Task: estimate the PBEsol result for Pt$_{3}$Pd$_{2}$Ga (C2/m).
Answer: bulk modulus B$_{0}$ 231 GPa

Task: estimate the r2SCAN-L result for In2AlPSb2 (P3m1).
Answer: calculated HOMO-LUMO gap 0.000 eV

Task: estimate the BEEF-vdW result for the neutral point defect V$_\text{Al}$ in johachidolite CaAlB$_{3}$O$_{7}$ (48-atom cell).
Answer: total magnetization of the cell 3.001 Bohr magnetons and maximum local spin moment 0.618 Bohr magnetons

Task: estimate the HSE06 result for the Zr$_{4}$FeGa (110) surface (P4/mcc) (13.7 Å film) (remark: doubtful: it includes the strain energy of another functional's geometry).
Answer: E$_{surf}$ 1.50 J/m2

Task: estimate the rVV10 result for an atomically thin sheet of HfZr$_{2}$S$_{3}$Se$_{3}$ (R3) (2 layers) (remark: doubtful).
Answer: CBM depth below vacuum 5.28 eV

Task: estimate the PET-OMat-S (machine-learned potential) result for Sc3RhNi2Ge3 (Amm2).
Answer: volume 16.0 A^3/atom

Q: What does PBEsol give for Zr2Sn (I4/mcm)?
A: The electronic DOS in a window of about ±0.4 eV centered on the Fermi energy is 0.612 states/eV per atom.

Task: estimate the HSEsol result for MgTl$_{2}$SiTeSe$_{3}$ (Cm) (remark: doubtful: it includes the strain energy of another functional's geometry).
Answer: excess enthalpy over a mechanical mixture of I$\bar{4}$2m MgTl$_{2}$SiTe$_{4}$ and I$\bar{4}$2m MgTl$_{2}$SiSe$_{4}$ 5.414 meV/atom